Simulation summary

| crystal | case | theory | remark | result |
|---|---|---|---|---|
| β-Si3N4(0001) (6.0 NH2/nm², 6.0 NH/nm²) | N atom (in C12H30HfN3; bonded to 2 C and Hf; accepting an H bond from N; one of 3 alike) of the adsorbed product of the step N-H* + Hf(NEt2)4 → N-Hf(NEt2)3* + HNEt2, θ = 0.67 nm⁻² | r2SCAN ΔSCF on r2SCAN+rVV10 geometries | its lab check passed, but had no case like this; the product may have lower forms | core-level N 1s binding energy (from the vacuum level of the adsorbate-free surface, calibrated to one measured line) 401.22 eV; core-level N 1s binding-energy shift (relative to the substrate's own line) 0.80 eV; initial-state part of the N 1s shift (relative to the substrate's own line) 0.65 eV; final-state (screening) part of the N 1s shift (relative to the substrate's own line) 0.15 eV |
| α-cristobalite SiO2 (101) with silanol number α_OH = 4.9 nm⁻² (single silanols) | N atom (in C7H11HfN; bonded to 2 C and Hf; accepting an H bond from O) of the adsorbed product of the step O-Hf(C5H5)(NMe2)2* + H → O-Hf(C5H5)(NMe2)* + HNMe2 (earlier: HfCp(NMe2)3 binds at O-H and loses NMe2 as HNMe2), θ = 0.61 nm⁻² | r2SCAN ΔSCF on r2SCAN+rVV10 geometries | its lab check passed, but had no case like this; the product may have lower forms | core-level N 1s binding energy (from the vacuum level of the adsorbate-free surface, calibrated to one measured line) 402.94 eV |